Q: What does DFT-r2SCAN give for the (100) LiMgAuSn surface [F-43m] (top layer half a plane of MgSn, then LiAu)?
A: The mean surface energy is 0.57 J/m² and the mean tensile surface stress averaged over directions is 1.6 N/m.

Q: What does DFT-r2SCAN give for the (100) surface of La2NiGa12 [P4/nbm] (ending in 2 Ga over 4 Ga and, on the other side, ending in La2NiGa4 over 2 Ga)?
A: The mean surface energy is 1.01 J/m² and the mean tensile surface stress averaged over directions is 0.0 N/m.

Task: estimate the DFT-r2SCAN result for the (110) NiSi3P4 surface [I-42m] (top layer NiSiP2, then Si2P2 and, on the other side, top layer Si2P2, then NiSiP2).
Answer: mean surface energy 0.94 J/m² and mean tensile surface stress averaged over directions 0.2 N/m

Task: estimate the DFT-r2SCAN result for the (111) Na11Li5Ba14N6 surface [F-43m] (top layer 3 Na, then 3 Li and, on the other side, top layer Na, then 3 Na).
Answer: mean surface energy 0.21 J/m² and mean tensile surface stress averaged over directions 0.3 N/m

Q: What does r2SCAN+rVV10 give for the (101) AgIn3As2Te2 surface [P-4m2] (top layer As, then In and Te and, on the other side, top layer In, then As and Ag)?
A: The mean surface energy is 0.65 J/m² and the mean tensile surface stress averaged over directions is 0.4 N/m.

Task: estimate the DFT-r2SCAN result for the (11-21) Y3Ni2In3 surface [P-62m] (top layer In, then Y and, on the other side, top layer 2 Ni, then 2 Y).
Answer: mean surface energy 1.11 J/m² and mean tensile surface stress averaged over directions 0.7 N/m

Task: estimate the DFT-r2SCAN result for the (001) La3Co2Ga3 surface [C2/m] (top layer Ga, then La and, on the other side, top layer La, then Co).
Answer: mean surface energy 0.95 J/m² and mean tensile surface stress averaged over directions 0.6 N/m

Q: What does DFT-r2SCAN give for the (101) YbPd2Ge2 surface [I4/mmm] (top layer Yb, then Pd and, on the other side, top layer Pd, then Ge)?
A: The mean surface energy is 1.18 J/m² and the mean tensile surface stress averaged over directions is 0.6 N/m.